BaAuNiSn2 (P4/nmm) by r2SCAN → lattice parameter along the a axis 4.745 angstrom, unit-cell edge length c 10.61 angstrom, D_calc 8.770 g/cm3, mean distance to the closest neighbouring atom 2.834 angstrom, minimum nearest-neighbour distance 2.585 angstrom